Simulation summary

[PET-MAD-S 1.6 (machine-learned potential)] MgAl2Se4 (I-4): formation energy from the elements = -1.17 eV/atom